* NbCuSi [#129], (112) facet: r2SCAN WF 4.47 eV